Compound; Space group; Case; Functional; Remark; Result
Fe on 1L 1T-HfS₂ (one adsorbed atom); -; -; r²SCAN+rVV10; this method missed its lab check on metal adatoms; adsorption energy from the free atom (negative if bound) -3.613 eV
alpha-molybdenum trioxide; -; molybdenum-site gold, at the chemical-potential limit giving the lowest formation energy, Δμ(Au) = 0 eV, Δμ(Mo) = -4.98 eV (elemental references); r²SCAN+rVV10 with HSE06 band edges; "an unsure finite-size correction; not checked against measurements"; formation energy with Fermi level at valence band top (charge -5) 18.67 eV
polar orthorhombic (Pca21) Hf0.5Zr0.5O2 with Pr on 6.25% of the cation sites and compensating vacancies on 1.56% of the O sites; -; stress-free, one quasi-random Hf15Zr15Pr2O63 cell; r²SCAN+rVV10; not checked against measurements; "lattice constant a 5.278 Å; lattice constant b 5.063 Å; lattice constant c 5.102 Å"
V_O near an interface of the La-doped HfO₂/SiO₂/Si(001) stack; -; 4.8 Å into the amorphous HfO2 from interface 2, the first interface of SiO2 with HfO2, total charge 0, reaction: the O vacancy + H2 → 2 H on its cations; HISS + transition-state theory with a kT/h prefactor; "one path at one site in one model; the reactants have a lower arrangement; not checked against measurements"; "log10 of the zero-point-corrected forward rate per second (at 125 °C) 9.1; log10 of the zero-point-corrected forward rate per second (at 400 °C) 10.9"
Si₀.₅Ge₀.₅(100):OH,H with OH at the Si and H at the Ge of each dimer, alternating sides of the row; -; recoil ejection of GeH from the surface, kick along the outward surface normal applied to GeH as a unit, 2 Ge-Ge and 1 Ge-Si surface bonds, Ge 2.09 Å beneath the topmost atom, 1.22 nm² supercell, T = 0 K; PBEsol on r²SCAN geometries; not checked against measurements; frozen-atom removal energy (to take neutral GeH far away with every atom frozen) 5.81 eV
Ru (ruthenium); No. 194; B-C interstitial pair, periodic simulation cell of 96 sites; DFT-r2SCAN; "not checked against measurements; may not be converged with the cell's size; only an order of magnitude, with no vibrational entropy"; "log10 of the equilibrium pairing constant (the pairs' concentration over the product of the lone atoms', all per host atom, in dilute solution at 100 °C) 0.9; log10 of the equilibrium pairing constant (the pairs' concentration over the product of the lone atoms', all per host atom, in dilute solution at 400 °C) 0.6"
zinc-blende InAs; F-43m; Cr on In's site, charge +1, 2 unpaired electrons, no free-carrier scattering, 1e20 defects/cm³; r²SCAN + T-matrix and Boltzmann transport; "this method missed its lab check on dopants that give free carriers; the defect's scattering is probably a little low; leaves out scattering by the defect's spin or reorientation; the host's gap nearly or wholly closes in this functional"; "mean phonon-defect scattering rate from the force-constant change alone (0.5 THz) 0.096 ns⁻¹; mean phonon-defect scattering rate from the force-constant change alone (1 THz) 2.6 ns⁻¹; mean phonon-defect scattering rate from the force-constant change alone (1.5 THz) 21 ns⁻¹; mean phonon-defect scattering rate from the force-constant change alone (2 THz) 51 ns⁻¹"
SiO₂ (amorphous, Si-CH₃ coverage 4.1 nm⁻²); -; etch step (*O)2Si(CH3)2 + HF(g) + H2O(g) → (*O)2SiF(CH3) + CH4(g) + H2O(g) (HF replacing CH3, with H2O as the proton's relay), central Si with r(Si–O) = 1.64, 1.65 Å and r(Si–C) = 1.84, 1.85 Å before reaction, scissile bond 1.85 Å, A_cell = 1.45 nm²; rev-vdW-DF2//r²SCAN+rVV10; "r2SCAN+rVV10 missed its lab check on barriers; may include the release of crowding strain; one patch of a glass that a learned potential made; one site of one small amorphous model"; activation barrier (from the adsorbed state) 2.10 eV